DFT results

| formula | symmetry | functional | result |
|---|---|---|---|
| LaTi(PO4)2 | No. 5 | r2SCAN+U | average frequency weighted by the La partial VDOS 119 cm-1; average frequency weighted by the Ti partial VDOS 294 cm-1; average frequency weighted by the P partial VDOS 644 cm-1; average frequency weighted by the O partial VDOS 505 cm-1 |
| K3Ta3Si2O13 | No. 189 | r²SCAN | average frequency weighted by the K partial VDOS 127 cm-1; average frequency weighted by the Ta partial VDOS 181 cm-1; average frequency weighted by the Si partial VDOS 611 cm-1; average frequency weighted by the O partial VDOS 458 cm-1 |